Computed values

Pnma La2TiO5(100)/F-43m ScPtSb(110) heterointerface, coincidence cell 2 / r2SCAN+rVV10 with HSE06 band edges / valence offset (film less substrate): -4.00 eV / conduction offset (film less substrate): 0.319 eV
Pc Ag2ZnSiS4(010)/Pm-3m BaSnO3(100) heterointerface / r2SCAN+rVV10 with HSE06 band edges / valence offset (film less substrate): 1.41 eV / conduction offset (film less substrate): 1.81 eV
In/Si(111) stack / r2SCAN with HSE06 band edges / electron barrier: 0.734 eV / hole barrier: 0.385 eV [experiment: In on Si: Schottky barrier for electrons 0.66 eV (n-type Si, electrochemically deposited polycrystalline metal, I-V)]
film of P6/mmm VB2(10-11) on R3m InGaZnO4(11-20) / r2SCAN+rVV10 (remark: this method failed a lab check: work of separation) / work of separation: 1.27 J/m²
Mo(110) on a LaAlO3(10−10) substrate / r2SCAN+rVV10 / spacing: 1.51 Å
film of P63/mmc Sr(0001) on P63/mmc MoSe2(0001) / r2SCAN+rVV10 / shortest distance across: 2.98 Å / interface dipole: -1.73 eV
TiN(001) on BeO(10−10) (wurtzite structure) / r2SCAN+rVV10 (remark: this method failed a lab check: a work of adhesion's change between two substrates) / work of separation: 0.740 J/m² / work of adhesion (at most twice the metal's surface energy): 0.743 J/m² / contact angle: 126 degrees
Cu(111) on a Ga-ended Ti2GaC(0001) substrate / r2SCAN+rVV10 / work of separation: 3.13 J/m² / work of adhesion (at most twice the metal's surface energy): 3.13 J/m² / contact angle: 46.6 degrees / spacing: 2.05 Å